As$_{3}$GaIn$_{4}$P$_{2}$ (100) surface (#5), 9.3 Å film; HSE; ionization potential (IP) 4.79 eV
MgO$_{6}$Si$_{2}$Sn (#146), 2D form, 3 layers; DFT-LDA (remark: doubtful); ionization potential (IP) 3.12 eV
AlF$_{6}$NaTl$_{2}$ (110) surface (#225), 8.8 Å film; r2SCAN+rVV10; ionization potential (IP) 7.04 eV
Bi$_{2}$GaSbTe$_{6}$, 2D form; optPBE-vdW; ionization potential (IP) 5.33 eV
Ba4CaTe5 (R-3m), (11-20) surface, 9.6 Å film; HSE; ionization potential (IP) 4.55 eV
AgBi$_{2}$ClSe$_{3}$ (010) surface (#11), 4.1 Å film; r²SCAN; ionization potential (IP) 5.58 eV
BeH$_{2}$ (110) surface (#122), 13.9 Å film; GGA-PBEsol; ionization potential (IP) 7.39 eV
I$_{6}$Mg$_{2}$Mn (#162), 2D form, 2 layers; r2SCAN+rVV10; ionization potential (IP) 6.21 eV
Sr5CaO6 (C2/m), (010) surface, 10.8 Å film; HSE; ionization potential (IP) 3.85 eV
Cs$_{2}$F$_{6}$Ti (110) surface (#225), 6.4 Å film; r²SCAN; ionization potential (IP) 8.61 eV
AsGa$_{4}$N$_{3}$ (010) surface (#8), 6.7 Å film; HSE; ionization potential (IP) 5.73 eV
Ga$_{2}$Te$_{5}$ (101) surface (#87), 15.4 Å film; r²SCAN; ionization potential (IP) 5.44 eV
AsP$_{3}$ (#6), 2D form, 1 layer; SCAN+rVV10 (remark: doubtful); ionization potential (IP) 6.02 eV
Cs$_{2}$O$_{4}$U (100) surface (#139), 6.6 Å film; r2SCAN+D3(BJ)-ATM; ionization potential (IP) 3.16 eV
BiIn$_{2}$IrO$_{8}$ (010) surface (#65), 3.5 Å film; optB88-vdW (remark: not the ground state); ionization potential (IP) 5.86 eV
SnAu2F8 (P-1), sheet, 1 layer; r2SCAN+D3(BJ); ionization potential (IP) 9.27 eV